Simulation summary

* alpha-quartz SiO2, C at the Si position (CSi), spin state with total moment 1 μB for defect charge +1 and 0 μB for defect charge 0: hybrid DFT (HSE06) (remark: one vibration describes it poorly; such values missed their lab check) effective phonon energy at charge +1, +1/0 configuration coordinate 28 meV, Huang–Rhys factor S for relaxation in charge state 0 from the geometry of charge state +1 40, effective phonon energy at charge 0, +1/0 configuration coordinate 70 meV, full width at half maximum of the emission band at 0 K for electron capture at charge +1 0.55 eV
* CF2O* on Rh(111): RPBE//rev-vdW-DF2 (remark: the same calculation in rev-vdW-DF2 missed its lab check) E_ads (negative if bound) 0.31 eV, energy of formation from H2O(g), CH4(g), HF(g) and H2(g) 3.30 eV
* amorphous Al2O3 bearing 7.2 OH groups per square nanometer, surface O atom (bonded to O and 2 Al; 2.3 Å below the adsorbate-free surface's top heavy atom) beside reacted F2 (split into 2 × F (on Al)), adsorption density 0.90 nm⁻²: PBEsol ΔSCF on r²SCAN+rVV10 geometries (remark: its lab check passed, but had no case like this; one small patch, and a learned potential made the glass; the surface is metastable, as it has a lower form; other products may be lower; less sure, as electrons probably drifted into a level that the hole pulls down) O 1s binding energy (referenced to the vacuum level of the adsorbate-free surface, calibrated to one measured line) 538.71 eV, O 1s chemical shift referenced to the substrate's own O 1s line 2.67 eV
* p(2×2) asymmetric-dimer phase of bare Si(100), band of the umbrella of CH3 bonded to N (mixed with the antisymmetric deformation of CH3 bonded to Si; 2 modes per cell) at the reacting site after the step SiMe3(NMe2) → SiMe3* + NMe2*, 1.2 nm² supercell: rev-vdW-DF2 (remark: not checked against measurements; the product may have lower forms) integrated IR absorption intensity per cell, polarised along the surface normal 2.8 km/mol
* H-loss channel forming AlH2(AsH3)⁻ in DEA to gaseous AlH3(AsH3): r²SCAN-D4//ωB97X-D3(BJ) (remark: not checked against measurements) thermodynamic threshold (T = 0 K) 2.52 eV
* a 6-atom Al cluster on bare Ge(100), with buckled dimers (p(2×2)), lowest form found, unreacted with the surface: r²SCAN+rVV10 (remark: this method missed its lab check; may include a change of the surface itself; a larger cell may hold a lower, longer shape; the flat form isn't level) Eb = [n E_adatom/slab − E_cluster/slab − (n − 1) E_slab]/n 0.47 eV, energy per metal atom referenced to the bulk phase of the metal 0.27 eV, average binding energy per atom of the supported cluster, free-atom reference (positive = bound) 3.47 eV, energy cost of dividing into two surface-bound clusters with 4 and 2 atoms -0.36 eV, energy cost of dividing into two surface-bound clusters with 3 and 3 atoms -0.69 eV
* SiMe3F adsorbed on hydroxylated monoclinic HfO2(-111), with 2.3 terminal OH and 2.3 bridging OH per nm², molecularly adsorbed at 0.76 per nm²: r²SCAN+rVV10 (remark: not checked against measurements; at best metastable, as a reacted form is lower in r2SCAN+rVV10) adsorption energy E_ads (negative = exothermic) -1.05 eV
* a-Cu50Zr50, without spin polarization: PBEsol on rescaled r²SCAN cells (remark: not checked against measurements; a learned potential made the glass) density 7.59 g/cm3